molybdenum (Mo) in Im-3m, Si_Mo + H_i defect complex, 2.89 Å pair in a 108-site cell, 2 host atoms common to both first shells, H–Mo coordination number 4
functional: PBEsol on rescaled r2SCAN geometries
remark: not checked against measurements
binding energy (positive for attraction): 0.043 eV